formula; symmetry; theory; result
Na5AuSb2 (sodium gold antimonide); Pmma; r²SCAN+rVV10; "shear modulus 16 GPa; Young's modulus 40 GPa"
KSi3AsSe5; P1; r2SCAN meta-GGA; net moment 0.00 μB/atom
ScTaC (scandium tantalum carbide); P3m1; rev-vdW-DF2; "density 8.76 g/cm³; states at Fermi level 0.801 per eV per atom"
ZnBe3O4 (zinc beryllium oxide); P-43m; r²SCANh; net moment 0.00 μB/atom